Simulation summary

LAK on r2SCAN geometries predicts that a Ga atom (bonded to 4 O; 3.40 Å from the defect) at an O vacancy holding two H (charge 0; as two H on metals; the missing O was bonded to 2 In and 1 Ga; nearest metals Ga at 1.9 Å, Ga at 2.7 Å, In at 2.9 Å, Ga at 3.2 Å and In at 3.3 Å) in a-InGaO (In:Ga = 1:2) (remark: such values missed their lab check; a learned potential made the glass) has a C_Q (e²qQ/h) of ⁷¹Ga of 25.1 MHz.